Task: estimate the DFT-LDA result for Cd<sub>6</sub>S<sub>5</sub>Se (No. 12).
Answer: volume per atom 19.9 Å3/atom

Q: What does r²SCAN give for Ni<sub>6</sub>Zn<sub>2</sub>N (No. 225)?
A: The volume per atom is 10.5 Å3/atom.